H-passivated Si₀.₅Ge₀.₅(001)-2×1, except at the reaction site, pseudomorphic to Si with −2.0% in-plane strain, reaction Si2H6(g) → SiH3* + SiH3* (dissociative adsorption) at the two atoms of one dimer (bare Si and bare Si), surface cell area 2.36 nm² by r²SCAN+rVV10 (remark: one random arrangement of the alloy) => Si–Si interatomic distance in the product geometry, shorter of the two new bonds 2.33 Å, larger of the two new Si–Si bond distances in the product structure 2.34 Å
otherwise H-covered Si(001)-2×1, with one C atom in the nearest like top site that isn't bonded to the site, reaction SiHCl3(g) → SiHCl2* + Cl* (dissociative adsorption) at the two atoms of one dimer (bare Si and bare Si), 2.36 nm² cell by r²SCAN+rVV10 => formed Si-Si bond length in the final state (FS) 2.34 Å, Cl-Si bond length of the newly formed bond in the product 2.08 Å
otherwise H-covered Si(001) with a (2×1) reconstruction, reaction SiH3Cl(g) → SiH3* + Cl* (dissociative adsorption) at neighbouring atoms of two dimers in one row (bare Si and bare Si), surface cell area 2.36 nm² by r²SCAN+rVV10 => formed Si-Si bond length in the final state (FS) 2.34 Å, Cl-Si bond length of the newly formed bond in the product 2.09 Å
otherwise H-covered Si(001) with a (2×1) reconstruction, reaction Si2H6(g) → SiH3* + SiH3* (dissociative adsorption; SiH3 goes to the Si atom and SiH3 to the Ga atom) at the two atoms of one dimer (bare Si and bare Ga), surface cell area 2.36 nm² by r²SCAN+rVV10 => formed Si-Si bond length in the final state (FS) 2.33 Å, Si-Ga bond length of the newly formed bond in the product 2.39 Å
bare Si(001)-2×1 surface with one P atom occupying the closest equivalent top-layer position that has no bond to the site, reaction SiH2Cl2(g) → SiHCl2* + H* (dissociative adsorption) at the two atoms of one dimer (bare Si and bare Si), surface cell area 2.36 nm² by r²SCAN+rVV10 => formed Si-Si bond length in the final state (FS) 2.33 Å, H-Si bond length of the newly formed bond in the product 1.49 Å
Si(001)-(2×1) with H on the surrounding sites and one Sb atom in the nearest non-bonded equivalent top-layer site, reaction SiHCl3(g) → SiHCl2* + Cl* (dissociative adsorption) at the two atoms of one dimer (bare Si and bare Si), Sb with no H attached, in-plane cell area 2.36 nm2 by r²SCAN+rVV10 => formed Si-Si bond length in the final state (FS) 2.34 Å, Cl-Si bond length of the newly formed bond in the product 2.08 Å
clean (2×1)-reconstructed Si₀.₇₅Ge₀.₂₅(001), reaction SiH4(g) → SiH3* + H* (dissociative adsorption) at the two atoms of one dimer (bare Si and bare Si), surface cell area 2.41 nm² by r²SCAN+rVV10 (remark: one random arrangement of the alloy) => formed Si-Si bond length in the final state (FS) 2.34 Å, H-Si bond length of the newly formed bond in the product 1.49 Å